compound  functional  remark  result
melt-quenched amorphous Te0.7Sb0.24Ge0.06  r2SCAN+D3  a learned potential made the glass  formation energy 0.0198 eV/atom
melt-quenched amorphous As0.39S0.31Sb0.3  r2SCAN+rVV10  a learned potential made the glass  density 4.538 g/cm³; Young's modulus 22.7 GPa; mean coordination 2.75; mean bond length 2.537 Å; formation energy -0.0130 eV/atom
amorphous Sn75Ga13Zn12 oxide  DFT-r2SCAN  a learned potential made the glass  static dielectric constant 14.6
a-Fe0.72B0.14Ni0.14  DFT-r2SCAN  a learned potential made the glass  density 7.582 g/cm³; mean coordination 12.4; mean bond length 2.503 Å; formation energy 0.0490 eV/atom
amorphous Ge23As19Se58  DFT-r2SCAN  a learned potential made the glass  static dielectric constant 12.3
a-Co0.75Ga0.12Zr0.07B0.06  DFT-r2SCAN  a learned potential made the glass  density 8.395 g/cm³; mean coordination 12.2; mean bond length 2.541 Å; formation energy -0.00911 eV/atom
amorphous Ga10Si8Te82  r2SCAN+D3  a learned potential made the glass  formation energy -0.0123 eV/atom
amorphous Al62Ti38 oxide  r2SCAN with HSE06's shift  a learned potential made the glass  computed Tauc gap 4.15 eV; refractive index at 633 nm 1.990
melt-quenched amorphous S0.78Ge0.11Sb0.11  DFT-r2SCAN  a learned potential made the glass  static dielectric constant 7.13
amorphous Ge15As12In7Se66  r2SCAN with HSE06's shift  a learned potential made the glass  refractive index at 1550 nm 2.538
melt-quenched amorphous Se0.48Sb0.4Te0.12  r2SCAN with HSE06's shift  a learned potential made the glass  refractive index at 1550 nm 3.587
melt-quenched amorphous Si-B-N (35 at.% B and 28 at.% N, balance Si, ρ = 2.415 g/cm³)  r2SCAN+rVV10  a learned potential made the glass  Young's modulus 156 GPa; mean coordination 3.69; mean bond length 1.857 Å; formation energy -0.320 eV/atom; pressure 0.44 GPa
a-Fe0.62Co0.21Zr0.17  DFT-r2SCAN  a learned potential made the glass  density 7.695 g/cm³; mean coordination 12.6; mean bond length 2.681 Å; formation energy 0.0232 eV/atom
melt-quenched amorphous Si0.66Al0.34O1.83  DFT-HSE06  a learned potential made the glass  computed gap with tail states 5.77 eV
Te32Se24Ge22Sb22 glass  r2SCAN with HSE06's shift  a learned potential made the glass  refractive index at 1550 nm 3.953
amorphous Ge37As22S25Se16  r2SCAN+rVV10  a learned potential made the glass  density 4.132 g/cm³; Young's modulus 32.6 GPa; mean coordination 2.95; mean bond length 2.388 Å; formation energy -0.109 eV/atom
melt-quenched amorphous Se0.6S0.33As0.07  r2SCAN with HSE06's shift  a learned potential made the glass; this method failed a lab check: Tauc gap, between like materials  computed Tauc gap 1.75 eV
amorphous Si73Al27 oxynitride with 73% N  r2SCAN with HSE06's shift  a learned potential made the glass  computed Tauc gap 4.79 eV; refractive index at 633 nm 1.937
melt-quenched amorphous silicon boron oxynitride (B/(Si+B) = 0.16, N/(N+O) = 0.52)  DFT-r2SCAN  a learned potential made the glass  static dielectric constant 5.95
melt-quenched amorphous Al0.55Si0.31Mg0.14O1.58  DFT-r2SCAN  a learned potential made the glass  static dielectric constant 6.94
melt-quenched amorphous In0.66Al0.34Ox  DFT-r2SCAN  a learned potential made the glass  static dielectric constant 14.2
amorphous Y53Lu27Hf20 oxide  r2SCAN with HSE06's shift  a learned potential made the glass  computed Tauc gap 5.31 eV; refractive index at 633 nm 2.008
melt-quenched amorphous La0.89Ti0.11O1.55  DFT-r2SCAN  a learned potential made the glass  static dielectric constant 25.5
amorphous Zr33Ti30Hf23Al14 oxide  r2SCAN+rVV10  a learned potential made the glass  density 5.704 g/cm³; Young's modulus 135 GPa; mean coordination of the cations 5.97; mean bond length 2.035 Å; formation energy -3.51 eV/atom